First-principles data

* ZrCu2Zn (Fm-3m, no. 225): DFT (r2SCAN) phonon-limited resistivity at 300 K along the best direction in r2SCAN 20.60 μΩ cm, ratio of the highest to the lowest resistivity by direction in r2SCAN 1.00, phonon-limited resistivity at 77 K by Ziman's formula in r2SCAN 3.94 μΩ cm, rise of the phonon-limited resistivity with temperature at 300 K in r2SCAN 0.351 % per K, Drude lifetime of the electrons at 300 K in r2SCAN 11.9 fs, plasma energy in r2SCAN 4.46 eV